| compound | space group | method | formation energy per atom [eV per atom] |
|---|---|---|---|
| Ba2SnF8 | C2/m | r2SCAN meta-GGA | -3.56 |
| Mo2NbTa3 | P4/mmm | vdW-DF-cx | -0.13 |
| Cs2Pd2RbS4Tl | Cm | HSE06 hybrid DFT | -0.87 |
| As2ScY | R-3m | DFT-LDA | -1.53 |
| Sr2Ni2GaGe | P4mm | r2SCAN meta-GGA | -0.43 |
| Ti2RuNiAl2 | P-6m2 | SevenNet-l3i5 (machine-learned potential) | -0.61 |
| Cd3S4Se2Sn3 | P3m1 | DFT (PBEsol) | -0.49 |
| Pt3S8Sn | C2/m | rVV10 | -0.48 |
| BrCs2F3Sn | I4mm | r2SCAN meta-GGA | -2.49 |
| TaBSe | R-3m | BEEF-vdW | -0.77 |
| Co8GeSi | P4/m | PET-OMat-S (machine-learned potential) | -0.13 |
| AlB6Ga2 | R-3m | HSE06 hybrid DFT | 0.25 |